rutile TaO₂ (P4₂/mnm) by r²SCAN => formation energy -2.81 eV/atom
CaZnGeBi₂ (P6̄m2) by DFT-LDA (remark: doubtful: it includes the strain energy of another functional's geometry) => formation energy -0.11 eV/atom
CaSnCdO₃ (P4mm) by r²SCAN (remark: doubtful: it includes the strain energy of another functional's geometry) => formation energy -1.70 eV/atom
AgAu₂Sn (Pmm2) by LAK (remark: doubtful: it includes the strain energy of another functional's geometry) => formation energy 0.12 eV/atom